Computed values

- ordered Ge0.5Si0.5O2 in P2/c, No. 13, (001) face, 7.0 Å film: HSE06@PBE computed Eg (direct) 4.800 eV
- Mg2Ge3O8 in C2/m, (100) surface, 14.6 Å film: DFT-r2SCAN electron affinity (EA) 1.68 eV
- ordered Mg0.5Zn0.5Cl2 in C2/m, No. 12, nanosheet, 4 layers: HSE06@PBE computed Eg (direct) 5.979 eV
- ZrMoTeO8 in P3m1, No. 156, nanosheet, 2 layers: PBE+D3(BJ) mean distance to the closest neighbouring atom 1.809 Å, vertical height h between the lowest and highest atoms 13.54 Å, mean interlayer distance 6.321 Å
- delta′-NbN in P63/mmc, (10-10) surface, 5.1 Å film: DFT-PBEsol surface energy σ 2.48 J/m^2
- TaNb2N3, thin film exposing the (10-10) face, about 7 Å thick ({11-20} on the underlying hexagonal axes): HSEsol work function 4.25 eV
- ordered Ga0.5Al0.5P in R3m, No. 160, Al(Ga)^{0}, 28-atom cell: DFT-PBEsol average outward displacement of the defect's nearest neighbors 0.006 Å, displacement d_max of the most displaced host atom 0.006 Å
- WMo3S4Te4 in P3m1, No. 156, Sb(Te) (site 1 of 4), 1 in 12: optB88-vdW (remark: doubtful: it includes the strain energy of another functional's geometry) energy of substitution 0.89 eV
- ThRhAl in P-62m, No. 189: DFT-r2SCAN average volume per atom 20.5 Å^3/atom
- SnPbGe2 in R3m, No. 160, (11-20) face, 8.9 Å film: DFT-PBE surface energy σ 0.57 J/m^2
- PbBi2Te4, sheet: DFT-r2SCAN ionization energy 5.64 eV
- Ta2Mo2SSe7 in P3m1, neutral Mo vacancy (site 1 of 2), 36-atom cell, from the pure elements: r2SCAN+D3(BJ) formation enthalpy 5.73 eV
- In2Ga2PSb2As in P1: DFT-HSE06 (remark: doubtful: it includes the strain energy of another functional's geometry) ΔH_mix relative to In2Ga2PAs3 (C2) and In2Ga2PSb3 (C2) 4.171 meV/atom
- CoSi, thin film exposing the (110) face, about 10 Å thick: WC electronic DOS in a window of about ±0.2 eV centered on the Fermi energy 0.630 states/eV per atom, degree of spin polarisation around EF -0.84 %, largest local spin magnetic moment μ_spin 0.589 Bohr magnetons
- In2AlGaP4 in Cm, No. 8, (010) face, 4.0 Å film: DFT-r2SCAN ionization energy 5.83 eV
- ordered WSe1.5Te0.5 in P2_1/m, No. 11, nanosheet, 1 layer: PBE+D3(BJ) mean distance to the closest neighbouring atom 2.566 Å, vertical height h between the lowest and highest atoms 3.579 Å, unit-cell edge length a 3.337 Å, cell parameter along the b axis 5.767 Å
- GeSb2Te4, Te(Ge)^{0} in a sheet, 28-atom cell, from the pure elements: BLYP (remark: doubtful: it includes the strain energy of another functional's geometry) formation enthalpy 1.01 eV
- CaAg in Cmcm, No. 63, V(Ca)^{0}, 24-atom cell: DFT-r2SCAN average outward displacement of the defect's nearest neighbors 0.041 Å, displacement d_max of the most displaced host atom 0.133 Å
- InGaScAl3N6 in Cm, No. 8: DFT-PBEsol (remark: doubtful) harmonic average of the effective mass of holes over crystal directions 0.795 mₑ
- ordered Mg0.75Zn0.25F2 in Immm, No. 71: DFT-PBEsol average volume per atom 11.1 Å^3/atom
- FeB-type HfSi in Pnma: DFT-PBEsol formation enthalpy -0.90 eV/atom; vs expt.: formation enthalpy = -142 kJ/mol (298 K)
- ordered Mg0.5Cd0.5Te in I-42d, No. 122, (110) face, 6.9 Å film: DFT (LDA) ionization energy 5.69 eV
- ZnCdTiSnO6 in R3, No. 146: MACE-MPA-0 (machine-learned potential) average volume per atom 12.7 Å^3/atom
- D022-TiGa3 in I4/mmm, (100) surface, 3.8 Å film: DFT-PBEsol mean distance to the closest neighbouring atom 2.602 Å, slab thickness between the outermost nuclei 2.103 Å, shortest interatomic contact 2.580 Å
- Mg6HgSn in P4/mmm, No. 123, Zn(Sn), 1 in 4: PW91 electronic DOS in a window of about ±0.4 eV centered on the Fermi energy 0.389 states/eV per atom
- In4Te2SeS in Pm, No. 6: HSE06@PBE computed Eg (direct) 0.784 eV
- Cd2Zn3S5 in R3m, (11-20) surface, 7.9 Å film: rev-vdW-DF2 ionization energy 6.28 eV
- TiTaSi4 in F222, No. 22, (110) face, 6.2 Å film: DFT-PBEsol electronic DOS in a window of about ±0.2 eV centered on the Fermi energy 0.685 states/eV per atom
- TiTaAl2 in Amm2, No. 38, V(Al)^{0} (next to 4 Al, 6 Ta and 2 Ti), 24-atom cell: DFT-PBEsol average outward displacement of the defect's nearest neighbors -0.024 Å, displacement d_max of the most displaced host atom 0.054 Å
- C3Si in R3m, (11-20) surface, 5.7 Å film: DFT-PBE ionization energy 5.08 eV
- CaCl2 in R-3m, No. 166, S(Cl), 1 in 32: r2SCAN+D3(BJ) (remark: doubtful: the run may have ended in a false, metastable or unconverged electronic or spin state) unit-cell edge length a 4.189 Å, lattice constant c 15.42 Å, mean dopant–neighbour distance over the 3 closest atoms 2.895 Å, lattice volume change on a per-atom basis -4.720 %
- orthorhombic NiGe in Pnma, No. 62, (010) face, 5.1 Å film: DFT (LDA) work function 4.80 eV